Simulation summary

Crystal & Symmetry & Case & Functional & Remark & Result \\
\hline
Pd2CuIn & P4/mmm & +2% biaxial strain in the (110) plane, other dimensions held & HSE & doubtful & average band velocity magnitude at E$_{F}$ 6.802 10⁵ m/s \\
L10 AuCu & - & uniaxial [110] strain of -0.8% & HSE & doubtful & average band velocity magnitude at E$_{F}$ 11.18 10⁵ m/s \\
trigonal ZnSbAs & #156 & fixed HgSbAs cell & GGA-PBEsol & doubtful & average band velocity magnitude at E$_{F}$ 8.174 10⁵ m/s \\
rhombohedral SrZrPI & #160 & - & LDA & - & average band velocity magnitude at E$_{F}$ 1.606 10⁵ m/s \\
cubic yttrium arsenide YAs & #221 & fixed YSb cell & HSE & doubtful & average band velocity magnitude at E$_{F}$ 4.851 10⁵ m/s \\
Se & C2/m & - & rev-vdW-DF2 & - & average band velocity magnitude at E$_{F}$ 5.515 10⁵ m/s; ΔE (vs. P3221 phase) 103.0 meV atom⁻¹ \\
Ti3Sn & Pm-3m & +0.8% biaxial strain in the (001) plane & r2SCAN+SOC & - & average band velocity magnitude at E$_{F}$ 1.834 10⁵ m/s; ΔE vs. the undeformed cell 0.689 meV atom⁻¹; average of the two in-plane principal stresses (tension taken as positive) 0.649 GPa \\
tetragonal P & #139 & - & GW (G₀W₀@PBE) & doubtful & average band velocity magnitude at E$_{F}$ 12.39 10⁵ m/s \\
tetragonal Ti-Pd-Hg compound TiPdHg$_{2}$ & #123 & - & MS-PBEl & not the ground state; doubtful & average band velocity magnitude at E$_{F}$ 4.007 10⁵ m/s \\
cubic AsCu$_{3}$ & #221 & - & OFR2 & doubtful & average band velocity magnitude at E$_{F}$ 8.994 10⁵ m/s \\
LiPt3 & Pm-3m & - & HSE & doubtful & average band velocity magnitude at E$_{F}$ 8.308 10⁵ m/s \\
ScPt2Ga & P4/mmm & - & r²SCAN & doubtful & average band velocity magnitude at E$_{F}$ 7.256 10⁵ m/s \\
trigonal silver selenide Ag$_{2}$Se & #164 & - & LDA (VWN) & doubtful & average band velocity magnitude at E$_{F}$ 4.330 10⁵ m/s \\
ZrV2 & P6/mmm & - & HSE12s & doubtful & average band velocity magnitude at E$_{F}$ 3.221 10⁵ m/s \\
rhombohedral barium strontium rhodium silicide BaSrRhSi & #160 & - & GGA-PBEsol & doubtful & average band velocity magnitude at E$_{F}$ 2.419 10⁵ m/s \\
SeTe & C2/m & - & r2SCAN-L & doubtful & average band velocity magnitude at E$_{F}$ 6.630 10⁵ m/s \\
cubic Li-Ag compound LiAg$_{3}$ & #221 & - & GGA-PBEsol & - & average band velocity magnitude at E$_{F}$ 9.793 10⁵ m/s; G$_{VRH}$ 30.56 GPa; Young's modulus E in the Hill approximation 81.99 GPa; elastic stiffness coefficient c$_{11}$ 108.3 GPa; elastic stiffness coefficient c$_{12}$ 75.07 GPa; elastic stiffness coefficient c$_{44}$ 45.89 GPa \\
orthorhombic Ti-Nb-Mo-Co compound TiNbMoCo & #44 & - & HSE & - & average band velocity magnitude at E$_{F}$ 4.442 10⁵ m/s \\
tetragonal Au-In-Bi compound Au$_{2}$InBi & #123 & uniaxial [100] strain of -2.25% & LAK & doubtful & average band velocity magnitude at E$_{F}$ 9.762 10⁵ m/s \\
AuCu3-type YPt$_{3}$ & - & - & r²SCAN & doubtful & average band velocity magnitude at E$_{F}$ 4.255 10⁵ m/s \\
MgAl & C2/m & on the lattice of MgGa & r²SCAN & doubtful & average band velocity magnitude at E$_{F}$ 10.87 10⁵ m/s \\
EuPt & Cmcm & - & r²SCAN & - & average band velocity magnitude at E$_{F}$ 0.912 10⁵ m/s; spin polarization near the Fermi level 92.14 %; maximum local spin moment 6.426 Bohr magnetons \\
cubic Hf-Au-Cu-In compound HfAuCuIn & #216 & - & vdW-DF3-opt2 & doubtful & average band velocity magnitude at E$_{F}$ 6.974 10⁵ m/s \\
rock-salt NpP & - & - & GGA-PBEsol & - & average band velocity magnitude at E$_{F}$ 0.949 10⁵ m/s; spin polarization near the Fermi level 85.86 %; G$_{VRH}$ 32.72 GPa; Young's modulus E in the Hill approximation 88.86 GPa; elastic stiffness coefficient c$_{11}$ 285.1 GPa; elastic stiffness coefficient c$_{12}$ 13.98 GPa \\
tetragonal Cu-Ag compound Cu$_{3}$Ag & #139 & fixed Cu$_{3}$In cell & mBEEF & doubtful & average band velocity magnitude at E$_{F}$ 11.21 10⁵ m/s \\
orthorhombic Ni-Al compound Ni$_{3}$Al & #65 & - & BEEF-vdW & doubtful & average band velocity magnitude at E$_{F}$ 2.188 10⁵ m/s \\
hexagonal ruthenium germanide RuGe & #194 & initially NiAs-type & MS2 & doubtful & average band velocity magnitude at E$_{F}$ 2.092 10⁵ m/s \\
Cu3Au-type TiPt$_{3}$ & - & uniaxial [001] strain of +1% & rMS-RPBEl & - & average band velocity magnitude at E$_{F}$ 2.882 10⁵ m/s; ΔE vs. the undeformed cell 1.092 meV atom⁻¹; stress along the uniaxial loading direction (positive for tension) 2.507 GPa \\
NbPt3 & I4/mmm & -1.2% biaxial strain in the (001) plane & LDA & - & average band velocity magnitude at E$_{F}$ 4.757 10⁵ m/s \\
tetragonal Nb-Mo-Ni compound Nb$_{2}$MoNi & #123 & - & GGA-PBEsol & doubtful & average band velocity magnitude at E$_{F}$ 3.207 10⁵ m/s \\
cubic ruthenium silicide RuSi & #225 & - & TM & doubtful & average band velocity magnitude at E$_{F}$ 3.606 10⁵ m/s \\
LiZnIn2 & R-3m & - & AM05 & doubtful & average band velocity magnitude at E$_{F}$ 8.978 10⁵ m/s \\